First-principles data

crystal & symmetry & method & E_f [eV/atom] \\
\hline
Ba4Fe2Te4Br5 & No. 87 & r2SCAN+rVV10 & -1.65 \\
Na2ZnGe & No. 63 & r2SCAN meta-GGA & -0.21 \\
Bi2TaO5F & No. 7 & r2SCAN meta-GGA & -2.27 \\
Sc2Pt & No. 140 & DFT (PBE) & -0.80 \\
Li2NbO2F & No. 194 & DFT (PBEsol) & -2.64 \\
Na2Ta3W6H11 & No. 44 & r2SCAN meta-GGA & -0.12 \\
LuPd2Al & No. 63 & r2SCAN meta-GGA & -0.92 \\
PbThO3 & No. 129 & r2SCANh & -3.01 \\